Computed values

compound	system	functional	remark	net s spin on the atom (in its PAW sphere) [electrons]	net p spin on the atom (in its PAW sphere) [electrons]
amorphous In-Ga-Zn oxide (In:Ga:Zn = 1:1:2)	O atom (neighbours Ga at 1.88 Å (which has 4 O), Zn at 1.88 Å (3 O), Zn at 2.02 Å (4 O); 3.17 Å from the defect) at an O vacancy (charge +1; the missing O was bonded to 3 In and 1 Zn; nearest metals In at 2.0 Å, Zn at 2.0 Å, In at 2.4 Å, In at 2.8 Å and Zn at 3.7 Å)	DFT (r2SCAN)	a learned potential made the glass; this form is never the stable one in HSE06	0.006	0.051